DFT results

* clean monoclinic ZrO2(-111) surface, surface Zr atom (bonded to 6 O, and to Cl of the adsorbate; 1.3 Å below the adsorbate-free surface's top heavy atom; one of 4 alike) beside reacted WCl6 (split into Cl5W (on O and Zr) and Cl (on Zr)), at a coverage of 0.75/nm²: PBEsol ΔSCF on r2SCAN+rVV10 geometries (remark: its lab check passed, but had no case like this; other products may be lower; less sure for a transition metal in a compound) core-level Zr 3d5/2 binding-energy shift (relative to the substrate's own line) -0.02 eV
* amorphous Al2O3 with 7.2 OH groups/nm², Zr atom (bonded to 3 N and 5 C) of intact adsorbed ZrCp(NMe2)3, at a coverage of 0.45/nm²: PBEsol ΔSCF on r2SCAN+rVV10 geometries (remark: not checked against measurements; one small patch, and a learned potential made the glass; the surface is metastable, as it has a lower form; at best metastable, as a reacted form is lower; a bond of the surface opens; less sure for a transition metal in a compound) core-level Zr 3d5/2 binding-energy shift (relative to Zr bonded to 3 N and 5 C in gaseous ZrCp(NMe2)3) 0.89 eV
* TMS-functionalized α-cristobalite SiO2(101) with 2.4 O-TMS and 2.4 OH per nm², Zr atom (in a molecule with no bond to the surface; bonded to 4 N) of intact adsorbed Zr(NMe2)4, at a coverage of 0.61/nm²: PBEsol ΔSCF on r2SCAN+rVV10 geometries (remark: not checked against measurements; one of several forms of this termination; less sure for a transition metal in a compound) core-level Zr 3d5/2 binding-energy shift (relative to Zr bonded to 4 N in gaseous Zr(NMe2)4) -0.66 eV